{"compound": "BaCd2MnTe4", "space_group": "P3121", "method": "r²SCAN+rVV10", "mass per unit volume [g/cm3]": 5.46, "formation energy with respect to competing phases [meV/atom]": 64, "cohesive energy [eV/atom]": 3.16}
{"compound": "Ti₃Sb", "space_group": "Fm3̄m, cubic", "method": "PBE", "mass per unit volume [g/cm3]": 6.26, "cohesive energy [eV/atom]": 4.85, "total density of states (TDOS) at EF [per eV per atom]": 1.54}
{"compound": "Tl₂CuCoCl₆", "space_group": "Cmc2₁, orthorhombic", "method": "r²SCAN+U", "magnetic moment per atom [Bohr magnetons per atom]": 0.00}
{"compound": "NiSb₂O₄", "space_group": "P4₂/mbc, tetragonal", "method": "r²SCAN+U+rVV10", "calculated Eg (direct) [eV]": 2.32}
{"compound": "NaNi₂Te₃", "space_group": "R3̄m, rhombohedral", "method": "r2SCAN", "formation enthalpy [eV/atom]": -0.31}
{"compound": "NaMn₂AlO₆", "space_group": "R3, rhombohedral", "method": "r2SCAN", "largest local moment [Bohr magnetons]": 2.44, "μ_0M_s [T]": 0.00, "energy of the lowest non-ferromagnetic order relative to the ferromagnetic state [meV per magnetic atom]": -11}
{"compound": "Hg₃O₂Br", "space_group": "P1̄, triclinic", "method": "the learned potential PET-MAD, at its own relaxed structure and not DFT's", "volume after relaxation with a machine learning potential [Å^3/atom]": 21.60, "ML-potential energy of formation for structures optimised with the same potential [eV/atom]": -0.377, "energy relative to competing phases from a machine-learning potential at its own optimized geometries [meV/atom]": 66}
{"compound": "VNiB₂", "space_group": "Pnma, orthorhombic", "method": "r2SCAN", "discrepancy between the Ni d states below the Fermi level and those of Pd [eV]": 0.47}
{"compound": "Cs₆NaSbTe", "space_group": "P6̄, hexagonal", "method": "r2SCAN", "formation enthalpy [eV/atom]": -0.62}
{"compound": "Li₂MgSiO₄", "space_group": "P2/m, monoclinic", "method": "r2SCAN", "magnetic moment per atom [Bohr magnetons per atom]": 0.00}
{"compound": "Na₆Pt₃H₁₀", "space_group": "I4/mmm, tetragonal", "method": "HSE06", "calculated band-gap energy [eV]": 2.18}
{"compound": "Ba₂Mg(BO₃)₂", "space_group": "R3̄m, rhombohedral", "method": "r2SCAN", "mass per unit volume [g/cm3]": 5.05, "formation energy with respect to competing phases [meV/atom]": -41, "cohesive energy [eV/atom]": 6.22}